Computed values

Task: estimate the transition-state theory on rev-vdW-DF2//r2SCAN+rVV10 result for the reaction [C2H5O]* + MoO2Cl2 → Cl* + [C2H5O]MoO2Cl at a full inhibitor layer of ethanol (bound by EtOH + OH* → C2H5O* + H2O; 3.4 per nm²) on a-SiO₂ with a surface OH coverage of 4.1 per nm² (1.45 nm² surface unit cell, gas-phase pressure of 10 Pa) (remark: not checked against measurements; an unconfirmed saddle; one patch of a glass that a learned potential made; the slab has a lower form; with estimated vibrations).
Answer: log10 of the net rate per site in s⁻¹ at 250 °C, ignoring competing reactions -7.6, log10 of the net rate per site in s⁻¹ at 400 °C, ignoring competing reactions -6.1 and log10 of the net rate per site in s⁻¹ at 550 °C, ignoring competing reactions -5.2

Task: estimate the transition-state theory on ωB97M-V//r2SCAN+rVV10 result for the reaction [CHO2]* + Mo(CO)6 → [CHO2]Mo(CO)5* + CO at a full inhibitor layer of HCOOH (bound by HCOOH + OH* → CHO2* + H2O; 4.5 per nm²), less one molecule per cell, on a-Al₂O₃ with a surface OH coverage of 7.2 per nm² (1.11 nm² surface unit cell, gas-phase pressure of 10 Pa) (remark: not checked against measurements; an unconfirmed saddle; one patch of a glass that a learned potential made; the slab has a lower form; with estimated vibrations).
Answer: log10 of the net rate per site in s⁻¹ at 150 °C, ignoring competing reactions -8.7, log10 of the net rate per site in s⁻¹ at 250 °C, ignoring competing reactions -7.1 and log10 of the net rate per site in s⁻¹ at 350 °C, ignoring competing reactions -5.9

Q: What does transition-state theory on r2SCAN+rVV10 give for the reaction Zr(NMe2)4 → Zr(NMe2)3* + NMe2* (Zr(NMe2)4 = tetrakis(dimethylamido)zirconium) at a full inhibitor layer of butanethiol (bound by BuSH → C4H9* + S* + ½ H2; 2.7 per nm²) on bare tungsten(110) (1.48 nm² surface unit cell, gas-phase pressure of 10 Pa) (remark: not checked against measurements; from a constrained structure, not a true saddle; the inhibitors move aside, over an unknown barrier; the product can fall back, so it assumes a further step that takes 1 s; the top may be a constrained point on the way into the layer; with estimated vibrations)?
A: The log10 of the net rate per site in s⁻¹ at 150 °C, ignoring competing reactions is -14.3, the log10 of the net rate per site in s⁻¹ at 250 °C, ignoring competing reactions is -15.5 and the log10 of the net rate per site in s⁻¹ at 350 °C, ignoring competing reactions is -16.3.

Q: What does transition-state theory on rev-vdW-DF2//r2SCAN+rVV10 give for the reaction O-H* + MoCl5 → O-MoCl4* + HCl at a full inhibitor layer of acetic acid (bound by AcOH + OH* → C2H3O2* + H2O; 6.7 per nm²), less one molecule per cell, on a-HfO₂ with a surface OH coverage of 6.7 per nm² (1.19 nm² surface unit cell, gas-phase pressure of 10 Pa) (remark: not checked against measurements; a surface atom is drawn up, over an unknown barrier; from a constrained structure, not a true saddle; one patch of a glass that a learned potential made; other bonds change too; with estimated vibrations)?
A: The log10 of the net rate per site in s⁻¹ at 250 °C, ignoring competing reactions is -19.0, the log10 of the net rate per site in s⁻¹ at 400 °C, ignoring competing reactions is -15.2 and the log10 of the net rate per site in s⁻¹ at 550 °C, ignoring competing reactions is -12.8.